Task: estimate the r2SCAN result for a neutral Re vacancy in ZrReSi (space group P31m) (27-atom cell, from the pure elements).
Answer: defect formation energy 2.40 eV

Q: What does AM05 give for the Co_Ni[0] defect in CoNiSi4 (space group R-3m, rhombohedral) (24-atom cell, from the pure elements) (remark: doubtful: it includes the strain energy of another functional's geometry)?
A: The defect formation energy is -0.31 eV.

Q: What does PBE give for a neutral Te vacancy (site 4 of 4) in Mo2SSeTe2 (space group Cm) (24-atom cell, from the pure elements) (remark: doubtful: it includes the strain energy of another functional's geometry)?
A: The defect formation energy is 2.55 eV.

Q: What does MACE-MPA-0 (machine-learned potential) give for the V_Ti[0] defect (site 1 of 2) in Ti4MoN5 (space group C2/m, monoclinic) (30-atom cell, from the pure elements)?
A: The defect formation energy is 3.38 eV.

Q: What does PBE give for a neutral O vacancy (site 4 of 4) in MgZn3O4 (space group Pm) (32-atom cell, from the pure elements) (remark: doubtful: it includes the strain energy of another functional's geometry)?
A: The defect formation energy is 4.38 eV.

Q: What does r2SCAN give for the B_Ga[0] defect in calcite-type GaBO3 (40-atom cell, from the pure elements)?
A: The defect formation energy is 1.82 eV.

Task: estimate the MACE-MPA-0 (machine-learned potential) result for the Ge_Sn[0] defect (site 2 of 2) in Sn3GeO8 (space group Immm, orthorhombic) (24-atom cell, from the pure elements).
Answer: defect formation energy 0.59 eV

Task: estimate the PBEsol result for the S_Sn[0] defect in ZrSnS4 (space group P-3m1, trigonal) (24-atom cell, from the pure elements) (remark: doubtful: it includes the strain energy of another functional's geometry).
Answer: defect formation energy 2.82 eV

Task: estimate the optB88-vdW result for a neutral O vacancy (next to 2 Ta) in YTaO4 (space group I-4m2) (30-atom cell, from the pure elements) (remark: doubtful: it includes the strain energy of another functional's geometry).
Answer: defect formation energy 6.84 eV

Q: What does LDA give for a neutral In interstitial in InAlN2 (space group P3m1) (36-atom cell, from the pure elements) (remark: doubtful: it includes the strain energy of another functional's geometry)?
A: The defect formation energy is 8.22 eV.

Q: What does PBE give for the V_Sn[0] defect in Rb2SnBr3Cl3 (space group Fmm2, orthorhombic) (36-atom cell, from the pure elements)?
A: The defect formation energy is 4.96 eV.

Task: estimate the PBE result for a neutral Se vacancy (next to 3 V) in VTaSe4 (space group P-6m2) (under -0.8% of biaxial strain in the (0001) plane, 24-atom cell, from the pure elements) (remark: doubtful: it includes the strain energy of another functional's geometry).
Answer: defect formation energy 1.54 eV